[r2SCAN+D3(BJ)] S4 Sn1 Zr1 (space group P2/m), 2D sheet, 3-layer: cleaving energy = 0.32 J/m2
[PBE] Ge1 Sc2 Se1 Te3 (100) surface (space group Imm2), d_slab = 8.6 Å: CBM depth below vacuum = 4.16 eV
[PBE+D3(BJ)] 2H-gallium(II) sulfide, at a (0001) biaxial strain of +0.8%: a = 3.617 Å, unit-cell edge length c = 15.43 Å [expt.: unstrained GaS (hexagonal, P63/mmc): a = 3.57, c = 15.4 Å]
[HSE06@PBE] Bi2 S3 Sb2 Te3 (space group C2/m), 2D sheet, 2-layer: E_vac − E_VBM = 5.44 eV
[rev-vdW-DF2] CdCl2-type nickel iodide, 2D sheet, 1 layer thick (remark: not the ground state): CBM depth below vacuum = 5.12 eV
[MACE-MPA-0 (machine-learned potential)] alpha-quartz GeO2 (space group P3221): heat of formation = -1.79 eV per atom [expt.: formation enthalpy -131.7 kcal/mol (quartz type)]
[PBE] In3Te4 (space group R-3m), sheet, 1 layer: D(E) averaged from about 0.2 eV below to about 0.2 eV above EF = 0.195 states/eV per atom
[r2SCAN+D3(BJ)] S2 Se4 Sn3 (space group R3), 2D sheet, 2-layer: calculated minimum direct band gap = 1.393 eV
[r2SCAN] ordered CdS0.8Se0.2 (100) surface (space group Imm2), d_slab = 8.3 Å: CBM depth below vacuum = 4.13 eV
[PET-OMat-S (machine-learned potential)] D023 titanium trialuminide (space group I4/mmm): cell volume per atom = 15.8 Å3/atom
[HSE06@PBE] Bi2 S3 Sb2 Se3 (space group Cm): calculated band gap = 0.87 eV
[r2SCAN] thortveitite-type indium germanate, nitrogen substituting for oxygen (N(O)) (site 3 of 3), 1 of 21 replaced: calculated maximum gap around the Fermi energy = 2.081 eV, calculated highest occupied to lowest unoccupied eigenvalue gap = 2.081 eV [expt.: undoped In2Ge2O7 (C2/m): band gap 4.43 eV]
[SCAN] HfSeTe (space group P3m1), sheet, 5 layers: DOS(EF) = 0.158 states/eV per atom
[PBE] ScNbB2 (space group Pmn21), neutral Sc vacancy, 32-atom cell, from the pure elements: ΔEf = 3.82 eV
[HSE06@PBE] ordered GaTe0.25S0.75, 2D sheet: calculated band gap = 2.12 eV
[r2SCAN] Ge1 Na4 S6 Si1 (space group Cm) (remark: doubtful: it includes the strain energy of another functional's geometry): heat of formation = -1.08 eV per atom